Computed values

LiZnCl3 in C2/m, sheet, 2 layers by r2SCAN+D3(BJ) => cleaving energy 0.2 J/m^2